Calculated properties

C6H6In2Br2Se4 in P-1, No. 2, at 1 GPa by vdW-DF-cx => calculated VBM–CBM gap 2.81 eV
ordered In0.8Ga0.2P0.8Sb0.2 in R3m, No. 160 by HSE => calculated VBM–CBM gap 0.00 eV